## Pt3Pd3Ni2 in Immm
DFT-r2SCAN results
nickel electric field gradient (Vzz): 1.90 ×10²¹ V/m²
ηQ(Ni): 0.29
unsigned quadrupole coupling constant (QCC) of Ni: 7.46 MHz
highest nuclear quadrupole resonance frequency of nickel: 3.78 MHz

## Ir2Ni3Fe2 in C2/m
DFT-r2SCAN results
iron electric field gradient (Vzz): -1.58 ×10²¹ V/m²
ηQ(Fe): 0.36

## GaScY2 in P4/mmm
DFT-r2SCAN results
gallium electric field gradient (Vzz): -4.13 ×10²¹ V/m²
ηQ(Ga): 0.00
unsigned quadrupole coupling constant (QCC) of Ga: 17.1 MHz
highest nuclear quadrupole resonance frequency of gallium: 8.54 MHz

## YRhIn4Ga in P4/mmm
DFT-r2SCAN results
yttrium electric field gradient (Vzz): -1.00 ×10²¹ V/m²
ηQ(Y): 0.00
indium electric field gradient (Vzz): 19.7 ×10²¹ V/m²
ηQ(In): 0.55
unsigned quadrupole coupling constant (QCC) of In: 369 MHz
highest nuclear quadrupole resonance frequency of indium: 59.9 MHz

## NaMoO5P in C2/c
r2SCAN+U results
sodium electric field gradient (Vzz): 1.39 ×10²¹ V/m²
ηQ(Na): 0.77
unsigned quadrupole coupling constant (QCC) of Na: 3.50 MHz
highest nuclear quadrupole resonance frequency of sodium: 1.91 MHz
molybdenum electric field gradient (Vzz): -16.9 ×10²¹ V/m²
ηQ(Mo): 0.53

## ZnAu8 in I4/mmm
DFT-r2SCAN results
zinc electric field gradient (Vzz): -0.55 ×10²¹ V/m²
ηQ(Zn): 0.00
unsigned quadrupole coupling constant (QCC) of Zn: 1.61 MHz
highest nuclear quadrupole resonance frequency of zinc: 0.482 MHz

## CaNiTiP3O12 in R3c
r2SCAN+U results
phosphorus electric field gradient (Vzz): 1.51 ×10²¹ V/m²
ηQ(P): 0.67

## manganese(II) iodate in P21
DFT-r2SCAN results
manganese electric field gradient (Vzz): 2.22 ×10²¹ V/m²
ηQ(Mn): 0.58
unsigned quadrupole coupling constant (QCC) of Mn: 17.7 MHz
highest nuclear quadrupole resonance frequency of manganese: 5.02 MHz

## Cu7Ni5La in Imm2
DFT-r2SCAN results
lanthanum electric field gradient (Vzz): 0.94 ×10²¹ V/m²
ηQ(La): 0.28
unsigned quadrupole coupling constant (QCC) of La: 4.70 MHz
highest nuclear quadrupole resonance frequency of lanthanum: 0.999 MHz

## Ti2CaO4 in Cmcm
r2SCAN+U results
calcium electric field gradient (Vzz): 2.16 ×10²¹ V/m²
ηQ(Ca): 0.46
unsigned quadrupole coupling constant (QCC) of Ca: 2.13 MHz
highest nuclear quadrupole resonance frequency of calcium: 0.448 MHz
titanium electric field gradient (Vzz): 1.26 ×10²¹ V/m²
ηQ(Ti): 0.05

## Nb2TaB6 in P6/mmm
DFT-r2SCAN results
tantalum electric field gradient (Vzz): 10.7 ×10²¹ V/m²
ηQ(Ta): 0.00
unsigned quadrupole coupling constant (QCC) of Ta: 822 MHz
highest nuclear quadrupole resonance frequency of tantalum: 176 MHz
niobium electric field gradient (Vzz): 4.45 ×10²¹ V/m²
ηQ(Nb): 0.00

## RhTlK2F6 in Fm-3m
DFT-r2SCAN results
potassium electric field gradient (Vzz): 0.00 ×10²¹ V/m²
thallium electric field gradient (Vzz): 0.00 ×10²¹ V/m²
rhodium electric field gradient (Vzz): 0.00 ×10²¹ V/m²
fluorine electric field gradient (Vzz): 13.5 ×10²¹ V/m²
ηQ(F): 0.00

## Li2B24C in P-4n2
DFT-r2SCAN results
carbon electric field gradient (Vzz): 1.80 ×10²¹ V/m²
ηQ(C): 0.00

## MgPb2O2Cl2 in C2/m
r2SCAN+rVV10 results
lead electric field gradient (Vzz): -34.0 ×10²¹ V/m²
ηQ(Pb): 0.88
magnesium electric field gradient (Vzz): -4.65 ×10²¹ V/m²
ηQ(Mg): 0.01
unsigned quadrupole coupling constant (QCC) of Mg: 22.4 MHz
highest nuclear quadrupole resonance frequency of magnesium: 6.72 MHz

## PuCsGeSe4 in P-1
r2SCAN+rVV10 results
cesium electric field gradient (Vzz): 5.46 ×10²¹ V/m²
ηQ(Cs): 0.13
unsigned quadrupole coupling constant (QCC) of Cs: 0.453 MHz
highest nuclear quadrupole resonance frequency of cesium: 0.097 MHz
germanium electric field gradient (Vzz): -2.27 ×10²¹ V/m²
ηQ(Ge): 0.47

## Zn2PdMgBa in Imm2
DFT-r2SCAN results
barium electric field gradient (Vzz): 2.99 ×10²¹ V/m²
ηQ(Ba): 0.49
unsigned quadrupole coupling constant (QCC) of Ba: 17.1 MHz
highest nuclear quadrupole resonance frequency of barium: 8.87 MHz
magnesium electric field gradient (Vzz): 0.47 ×10²¹ V/m²
ηQ(Mg): 0.97

## Al2CuFe2 in R-3m
DFT-r2SCAN results
aluminum electric field gradient (Vzz): 0.48 ×10²¹ V/m²
ηQ(Al): 0.00
unsigned quadrupole coupling constant (QCC) of Al: 1.71 MHz
highest nuclear quadrupole resonance frequency of aluminum: 0.512 MHz

## Cu2Sr3Ba in C2/m
r2SCAN+rVV10 results
barium electric field gradient (Vzz): -4.97 ×10²¹ V/m²
ηQ(Ba): 0.51
unsigned quadrupole coupling constant (QCC) of Ba: 28.3 MHz
highest nuclear quadrupole resonance frequency of barium: 14.8 MHz

## AlCaSr in C2/m
DFT-r2SCAN results
strontium electric field gradient (Vzz): 3.41 ×10²¹ V/m²
ηQ(Sr): 0.87
unsigned quadrupole coupling constant (QCC) of Sr: 25.1 MHz
highest nuclear quadrupole resonance frequency of strontium: 3.91 MHz
calcium electric field gradient (Vzz): 2.64 ×10²¹ V/m²
ηQ(Ca): 0.62

## GaCdIO6 in P-31c
DFT-r2SCAN results
iodine electric field gradient (Vzz): 2.34 ×10²¹ V/m²
ηQ(I): 0.00
unsigned quadrupole coupling constant (QCC) of I: 38.9 MHz
highest nuclear quadrupole resonance frequency of iodine: 11.7 MHz
oxygen electric field gradient (Vzz): 13.7 ×10²¹ V/m²
ηQ(O): 0.66

## Pd8Au2S in P-1
DFT-r2SCAN results
sulfur electric field gradient (Vzz): 0.53 ×10²¹ V/m²
ηQ(S): 0.72
unsigned quadrupole coupling constant (QCC) of S: 0.884 MHz
highest nuclear quadrupole resonance frequency of sulfur: 0.478 MHz

## AgZr3 in Imm2
DFT-r2SCAN results
silver electric field gradient (Vzz): 7.08 ×10²¹ V/m²
ηQ(Ag): 0.49

## Ga3IrNi2Ti3 in P-62m
DFT-r2SCAN results
titanium electric field gradient (Vzz): 0.99 ×10²¹ V/m²
ηQ(Ti): 0.50
unsigned quadrupole coupling constant (QCC) of Ti: 5.91 MHz
highest nuclear quadrupole resonance frequency of titanium: 1.23 MHz
nickel electric field gradient (Vzz): 3.68 ×10²¹ V/m²
ηQ(Ni): 0.00

## Ru5Zr2MgB2 in P4/mbm
DFT-r2SCAN results
magnesium electric field gradient (Vzz): -0.32 ×10²¹ V/m²
ηQ(Mg): 0.00
unsigned quadrupole coupling constant (QCC) of Mg: 1.56 MHz
highest nuclear quadrupole resonance frequency of magnesium: 0.468 MHz
zirconium electric field gradient (Vzz): 5.59 ×10²¹ V/m²
ηQ(Zr): 0.35

## Zn3Zr in P63/mmc
DFT-r2SCAN results
zirconium electric field gradient (Vzz): 4.73 ×10²¹ V/m²
ηQ(Zr): 0.00
unsigned quadrupole coupling constant (QCC) of Zr: 20.1 MHz
highest nuclear quadrupole resonance frequency of zirconium: 6.04 MHz
zinc electric field gradient (Vzz): 4.46 ×10²¹ V/m²
ηQ(Zn): 0.68

## C22H16N2O14 in P-1
r2SCAN+rVV10 results
nitrogen electric field gradient (Vzz): 4.06 ×10²¹ V/m²
ηQ(N): 0.22
unsigned quadrupole coupling constant (QCC) of N: 2.01 MHz
highest nuclear quadrupole resonance frequency of nitrogen: 1.61 MHz

## RaSrAs6 in Cm
r2SCAN+rVV10 results
radium electric field gradient (Vzz): -9.40 ×10²¹ V/m²
ηQ(Ra): 0.78
strontium electric field gradient (Vzz): 2.20 ×10²¹ V/m²
ηQ(Sr): 0.86
unsigned quadrupole coupling constant (QCC) of Sr: 16.2 MHz
highest nuclear quadrupole resonance frequency of strontium: 2.53 MHz

## LaRhCuGaSn in P4/nmm
DFT-r2SCAN results
lanthanum electric field gradient (Vzz): 7.70 ×10²¹ V/m²
ηQ(La): 0.00
unsigned quadrupole coupling constant (QCC) of La: 38.3 MHz
highest nuclear quadrupole resonance frequency of lanthanum: 8.22 MHz
copper electric field gradient (Vzz): 4.17 ×10²¹ V/m²
ηQ(Cu): 0.00

## ScFe22B6 in Fm-3m
DFT-r2SCAN results
scandium electric field gradient (Vzz): 0.00 ×10²¹ V/m²
boron electric field gradient (Vzz): 0.32 ×10²¹ V/m²
ηQ(B): 0.00
unsigned quadrupole coupling constant (QCC) of B: 0.317 MHz
highest nuclear quadrupole resonance frequency of boron: 0.158 MHz

## CsInNpCl6 in P312
r2SCAN+U results
cesium electric field gradient (Vzz): 0.51 ×10²¹ V/m²
ηQ(Cs): 0.00
unsigned quadrupole coupling constant (QCC) of Cs: 0.042 MHz
highest nuclear quadrupole resonance frequency of cesium: 0.009 MHz
indium electric field gradient (Vzz): 1.98 ×10²¹ V/m²
ηQ(In): 0.00

## anatase-type zirconium dioxide in I41/amd
DFT-r2SCAN results
zirconium electric field gradient (Vzz): 2.34 ×10²¹ V/m²
ηQ(Zr): 0.00
unsigned quadrupole coupling constant (QCC) of Zr: 9.96 MHz
highest nuclear quadrupole resonance frequency of zirconium: 2.99 MHz
oxygen electric field gradient (Vzz): 0.40 ×10²¹ V/m²
ηQ(O): 0.82

## AgInGeO4 in I-4
DFT-r2SCAN results
silver electric field gradient (Vzz): 7.90 ×10²¹ V/m²
ηQ(Ag): 0.00
indium electric field gradient (Vzz): 7.81 ×10²¹ V/m²
ηQ(In): 0.00
unsigned quadrupole coupling constant (QCC) of In: 146 MHz
highest nuclear quadrupole resonance frequency of indium: 24.3 MHz